Q: What does PBEsol give for Ti3MoN2 (010) (Imm2, #44) (d_slab = 6.2 Å)?
A: The electronic DOS in a window of about ±0.2 eV centered on the Fermi energy is 0.993 states/eV per atom.